Relaxed structures from a DFT study of Ni on Ti's site in TiO2 (P42/mnm)

They can include metastable forms and reference structures, such as a clean host or a free molecule. Learned potentials proposed many of the starting structures, and made any amorphous part.

A periodic cell (NiO96Ti47), relaxed in HSE06:
144
Lattice="0 9.1924 8.8595 9.1924 0 -8.8595 0 9.1924 -8.8595" pbc="T T T"
O 7.793 7.796 -14.759
Ti 9.115 9.244 -14.816
O 8.298 10.081 -13.298
Ti 9.183 4.535 -11.809
O 7.787 7.788 -11.808
Ti 4.587 9.134 -11.813
Ti 9.176 9.195 -11.838
O 6.002 10.601 -11.81
O 7.787 12.384 -11.816
O 8.296 5.488 -10.336
Ti 6.931 6.941 -10.316
O 5.488 8.296 -10.34
O 3.701 10.079 -10.337
O 8.298 10.086 -10.336
Ti 6.855 11.435 -10.339
O 5.489 12.904 -10.329
O 8.305 14.689 -10.332
O 7.78 3.195 -8.862
Ti 4.612 4.62 -8.866
Ti 9.168 4.638 -8.855
O 5.998 6.002 -8.857
O 3.193 7.784 -8.859
O 7.784 7.787 -8.86
Ti 4.573 9.239 -8.864
O 5.996 10.594 -8.865
O 3.134 12.329 -8.854
O 7.788 12.387 -8.854
Ti 9.135 13.795 -8.861
Ti 4.703 13.891 -8.854
O 1.333 10.53 -8.847
Ti 2.217 11.446 -7.451
O 8.322 0.871 -7.44
Ti 6.874 2.389 -7.397
O 5.491 3.704 -7.386
O 3.701 5.491 -7.382
O 8.3 5.489 -7.383
Ti 6.849 6.91 -7.373
Ti 2.276 6.988 -7.418
O 0.87 8.327 -7.434
O 5.49 8.299 -7.38
O 3.697 10.077 -7.384
O 8.3 10.086 -7.381
Ti 6.952 11.512 -7.359
O 5.487 12.9 -7.391
O 8.303 14.689 -7.387
Ti 6.893 16.115 -7.313
O 6.012 1.396 -5.914
O 3.19 3.195 -5.908
O 7.791 3.178 -5.913
Ti 4.5 4.627 -5.902
O 1.388 6.017 -5.912
O 5.999 6.002 -5.906
O 3.17 7.8 -5.914
O 7.789 7.787 -5.909
Ti 9.151 9.131 -5.883
Ti 4.635 9.228 -5.904
O 1.39 10.584 -5.892
O 6 10.594 -5.907
O 3.182 12.372 -5.912
O 7.785 12.377 -5.907
Ti 4.508 13.69 -5.93
O 6.021 15.212 -5.916
O 3.707 0.897 -4.434
Ti 6.865 2.366 -4.424
O 0.896 3.709 -4.433
O 5.49 3.703 -4.427
O 3.701 5.489 -4.429
O 8.294 5.484 -4.433
Ti 6.886 6.814 -4.413
Ti 2.266 6.969 -4.442
O 0.89 8.298 -4.432
O 5.483 8.296 -4.432
O 3.705 10.087 -4.429
O 8.301 10.083 -4.425
Ti 2.284 11.422 -4.439
Ti 6.955 11.448 -4.411
O 0.895 12.897 -4.428
O 5.487 12.89 -4.432
O 3.7 14.677 -4.434
O 8.294 14.676 -4.428
Ti 2.361 16.049 -4.431
Ti 6.875 16.019 -4.411
O 5.484 17.488 -4.426
O 6.007 6.006 -2.952
O 3.191 7.788 -2.955
O 7.796 7.788 -2.958
Ti 4.61 9.138 -2.952
O 1.404 10.595 -2.956
O 3.193 12.377 -2.951
O 7.803 12.366 -2.951
Ti 4.668 13.732 -2.964
O 6.001 15.186 -2.955
O 3.188 3.188 -2.943
Ti 4.614 4.628 -2.933
O 1.405 6.003 -2.95
O 6.021 10.581 -2.944
Ti 0.012 13.741 -2.948
O 1.398 15.202 -2.944
O 3.181 16.986 -2.95
Ti 2.337 2.355 -1.506
O 0.888 3.701 -1.481
O 3.71 5.49 -1.47
Ti 2.238 6.855 -1.496
Ti 7.002 7.006 -1.469
O 0.892 8.299 -1.475
O 5.498 8.303 -1.477
O 3.703 10.083 -1.475
Ti 2.347 11.523 -1.498
O 0.89 12.895 -1.479
O 5.488 12.895 -1.477
O 3.699 14.681 -1.474
Ti 2.299 15.998 -1.461
O 8.325 10.06 -1.428
Ti 6.91 11.387 -1.439
O 0.874 17.517 -1.422
Ni 0.004 0.005 -0.001
O 1.401 5.998 -0.004
O 6.031 6.032 0
O 3.194 7.789 0.007
O 7.856 7.856 -0.011
Ti 0.031 9.219 -0.003
Ti 4.544 9.188 0.006
O 1.401 10.596 0.005
O 6 10.602 -0.001
O 3.189 12.383 -0.002
O 1.409 15.193 0.001
O 0.882 3.697 1.479
O 3.708 5.486 1.47
Ti 2.323 6.938 1.483
O 0.894 8.297 1.477
O 5.497 8.304 1.476
O 3.707 10.085 1.476
Ti 2.256 11.503 1.457
O 0.894 12.897 1.479
Ti 0.045 4.62 2.949
Ti 4.654 9.24 2.949
O 1.405 5.996 2.954
O 3.188 7.78 2.952
O 1.411 10.599 2.953
Ti 0.058 13.839 2.959
O 0.891 8.3 4.44
Ti 2.301 11.438 4.393
Ti 0.106 9.175 5.949
O 1.405 10.59 5.891

A periodic cell (NiO96Ti47, charge -1, net moment 1 μB), relaxed in HSE06:
144
Lattice="0 9.1924 8.8595 9.1924 0 -8.8595 0 9.1924 -8.8595" pbc="T T T"
Ti 9.135 9.203 -14.872
O 7.783 7.783 -14.771
O 8.301 5.484 -13.288
O 8.3 10.083 -13.301
Ti 9.171 9.217 -11.876
O 7.79 7.792 -11.805
Ti 4.576 9.213 -11.812
O 6.002 10.595 -11.815
O 7.787 12.38 -11.819
Ti 9.186 13.82 -11.809
Ti 6.932 6.948 -10.356
O 8.306 5.49 -10.337
O 5.492 8.3 -10.334
O 3.71 10.083 -10.341
O 8.298 10.089 -10.337
Ti 6.84 11.472 -10.341
O 5.489 12.887 -10.345
O 8.295 14.668 -10.339
O 7.793 3.19 -8.861
Ti 4.673 4.662 -8.864
O 6.002 5.998 -8.859
O 3.197 7.787 -8.857
O 7.788 7.786 -8.86
Ni 0.004 9.189 -8.86
Ti 4.586 9.153 -8.855
O 1.452 10.64 -8.86
O 5.999 10.597 -8.861
O 3.203 12.393 -8.859
O 7.787 12.383 -8.86
Ti 9.145 13.715 -8.856
O 5.986 15.176 -8.859
O 7.743 16.93 -8.86
O 8.311 0.88 -7.419
Ti 6.848 2.327 -7.396
O 5.498 3.698 -7.389
O 3.704 5.492 -7.383
O 8.304 5.49 -7.385
Ti 2.253 6.908 -7.407
Ti 6.951 6.925 -7.368
O 0.882 8.309 -7.411
O 5.492 8.301 -7.384
O 3.711 10.084 -7.381
O 8.3 10.088 -7.384
Ti 2.299 11.466 -7.418
Ti 6.852 11.491 -7.359
O 5.49 12.888 -7.375
O 8.295 14.669 -7.382
Ti 6.923 16.088 -7.409
O 6.009 1.393 -5.92
O 3.193 3.19 -5.915
O 7.796 3.182 -5.914
Ti 4.55 4.636 -5.896
O 1.392 6.01 -5.918
O 6.003 6.001 -5.909
O 3.181 7.799 -5.912
O 7.793 7.788 -5.915
Ti 4.614 9.206 -5.902
Ti 9.184 9.195 -5.851
O 1.408 10.599 -5.905
O 6.001 10.593 -5.907
O 3.2 12.388 -5.89
O 7.786 12.377 -5.902
Ti 4.548 13.758 -5.924
O 5.997 15.184 -5.888
Ti 6.845 16.037 -4.458
O 3.708 0.892 -4.43
Ti 6.901 2.372 -4.428
O 0.897 3.705 -4.433
O 5.495 3.697 -4.442
O 3.701 5.489 -4.444
O 8.3 5.483 -4.43
Ti 6.837 6.847 -4.406
Ti 2.302 6.987 -4.432
O 0.898 8.297 -4.429
O 5.487 8.297 -4.432
O 3.709 10.086 -4.427
O 8.298 10.087 -4.43
Ti 2.264 11.462 -4.446
Ti 6.981 11.503 -4.417
O 0.896 12.897 -4.431
O 5.495 12.889 -4.415
O 3.701 14.683 -4.421
Ti 2.372 16.088 -4.431
O 5.487 17.489 -4.431
O 3.197 3.197 -2.97
O 1.402 6.001 -2.954
O 5.995 5.995 -2.972
O 3.186 7.786 -2.957
O 1.403 10.599 -2.957
Ti 4.655 13.73 -2.959
O 6.005 15.193 -2.951
Ti 0.019 4.628 -2.949
Ti 4.543 4.565 -2.937
O 7.787 7.779 -2.948
Ti 4.631 9.237 -2.946
O 6.015 10.581 -2.942
O 3.194 12.382 -2.946
O 7.804 12.369 -2.947
O 1.398 15.197 -2.941
O 3.187 16.984 -2.948
O 0.897 3.709 -1.478
O 3.706 5.482 -1.482
Ti 2.224 6.948 -1.489
Ti 6.905 6.914 -1.455
O 0.9 8.297 -1.477
O 5.481 8.292 -1.477
O 3.707 10.083 -1.477
Ti 2.327 11.532 -1.484
O 0.893 12.894 -1.476
O 5.495 12.896 -1.475
O 3.702 14.684 -1.469
Ti 2.313 16.012 -1.465
Ti 2.279 2.289 -1.449
O 8.318 10.068 -1.448
Ti 6.949 11.421 -1.445
O 0.886 17.495 -1.441
Ti 0.002 4.597 0.002
Ti 4.571 4.644 -0.004
O 1.403 6.001 0.002
O 3.191 7.788 0.001
Ti 4.557 9.15 0.003
Ti 0.008 9.29 0.001
O 1.401 10.595 0
O 6.007 10.595 -0.002
O 3.186 12.375 0
O 1.409 15.193 0.003
O 0.896 3.709 1.479
O 3.705 5.483 1.484
Ti 2.229 6.939 1.487
O 0.899 8.297 1.478
O 5.48 8.292 1.478
O 3.706 10.084 1.474
Ti 2.347 11.51 1.476
O 0.892 12.894 1.477
Ti 0.032 4.596 2.956
O 1.403 6.001 2.955
O 3.187 7.784 2.958
Ti 4.646 9.206 2.956
O 1.407 10.594 2.957
Ti 0.039 13.819 2.952
O 0.891 8.299 4.441
Ti 2.258 11.462 4.438
O 1.41 10.596 5.904
Ti 0.032 9.108 5.995
